## Y_Hf at the 180° domain wall on (010) in polar orthorhombic HfO₂ (space group Pca2_1), with the tetragonal pattern reversed and the polar layers in register, which is locally Pbca, at -2% biaxial strain across the polar axis, charge -1, defect at (0, 0, 0) of the non-polar parent's cell, one defect per 52 Å² of wall, wall moving with oxygen crossing the cation plane
r2SCAN on r2SCAN+rVV10 geometries results
remark: not checked against measurements
DW migration barrier, defect-free, same wall area: 0.758 eV

## yttrium substituting for zinc at the 180-degree domain wall on (213̄0) in wurtzite ZnO, an IDB* with a kink every 2½ cells, whose step moves those kinks, charge +1, one defect per 89 Å² of wall
PBEsol on r2SCAN+rVV10 geometries results
remark: not checked against measurements
DW migration barrier, defect-free, same wall area: 0.482 eV